DFT results

Formula & Case & Theory & Remark & Result \\
\hline
hydroxylated (0001) surface of α-quartz SiO2 with 9.7 geminal Si-OH groups per nm² & etch step (*O)SiF3 + H2S(g) → *OH + SiF3(SH)(g) (H2S breaking the last Si-O back bond; once the site has reacted with 1 HF), in-plane cell area of 1.44 nm² & r²SCAN+rVV10 & - & vacuum-referenced highest occupied eigenvalue of the slab prior to the step -8.18 eV; slab LUMO energy vs. vacuum before the reaction step -1.92 eV; slab HOMO energy vs. vacuum after reaction, with any gas-phase product removed -8.14 eV; vacuum-aligned lowest unoccupied level of the product slab, free of gaseous products -1.90 eV \\
amorphous phase of InGaZnO4 (3 K/ps quench) & O atom (bonded to 2 In, 1 Ga and 1 Zn at 1.91 to 2.35 Å), non-defective cell, melt-quench realization 8 & r²SCAN with semicore states & such values missed their lab check; a learned potential made the glass & ¹⁷O quadrupole coupling C_Q (eQV_zz/h) -2.88 MHz \\
formation of the RuH(PF3)3⁺/H⁻ ion pair in electron collisions with free RuH2(PF3)3 molecules & - & ωB97M-V//ωB97X-D3(BJ) & not checked against measurements & thermodynamic threshold (T = 0 K) 9.57 eV \\
the reaction Al(CH3)2Cl* + TiF4* → Al(CH3)2ClF* + TiF3* on Al-terminated γ-TiAl(110) & - & rev-vdW-DF2 & this method puts whole depositions too far uphill & ΔE_rxn (species adsorbed separately) 0.47 eV \\